We ran HSE06 hybrid DFT on RbTlSe (space group R3m) and found that its calculated band gap is 2.01 eV. We ran GGA-PBEsol on MoPd5 (space group Cmmm) and found that its lattice constant a is 3.891 Å, its lattice constant b is 11.57 Å, its lattice constant c is 3.885 Å, its density is 11.93 g/cm³ and its mean distance to the nearest neighbour is 2.693 Å. When TiPtGeSi (space group Pmn2_1) is calculated with HSE06 hybrid DFT, the density of states within about 0.2 eV of the Fermi level is 0.267 states/eV per atom. We ran LAK on LaNi (space group P21/m) and found that its density of states within about 0.4 eV of the Fermi level is 0.806 states/eV per atom. We ran r²SCAN+D4 on 3R β-CuCNS (space group R3m) and found that its lowest optical phonon at the zone centre (negative if imaginary) is 120.2 cm⁻¹, its mean electronic relative permittivity is 4.663, its long-wavelength refractive index (mean over directions) is 2.159 and its birefringence (extraordinary less ordinary index) is 0.568. We ran r2SCAN meta-GGA on Al2Ga3N4P (space group Cm) and found that its electron effective mass is 0.21 electron masses. When Zn4MoZr (space group F-43m) (+1% (111) biaxial strain) is calculated with GGA-PBEsol, the volume is 14.8 Å³ per atom. When rock-salt SnTe (+1% uniaxial strain parallel to [110]) is calculated with PET-MAD-S 1.6 (machine-learned potential), the energy relative to the unstrained cell is 0.392 meV/atom and the uniaxial stress, positive in tension is 0.371 GPa. When Ga2InP3 (space group I-4m2) (-3% (001) biaxial strain) is calculated with PBEsol on HSE06 bands with spin–orbit coupling, the electron mobility at 300 K (mean over directions) is 280.3 cm²/(V s), the electron mobility at 300 K (in the strained plane, on average) is 222.7 cm²/(V s), the electron mobility at 300 K (normal to the strained plane) is 395.6 cm²/(V s), the hole mobility at 300 K (mean over directions) is 384.6 cm²/(V s), the hole mobility at 300 K (in the strained plane, on average) is 393.8 cm²/(V s) and the hole mobility at 300 K (normal to the strained plane) is 366.3 cm²/(V s). We ran HSE06 hybrid DFT on VAlO4 (space group F-43m) and found that its calculated band gap is 5.05 eV. When CoAuS2 (space group R-3m) is calculated with TASK, the hole mass (harmonic mean over directions) is 0.855 m_e. We ran CHGNet 0.3.0 (machine-learned potential) on GaIn2Y2N5 (space group R-3m) (-0.75% (10-10) biaxial strain) and found that its volume is 13.0 Å³ per atom.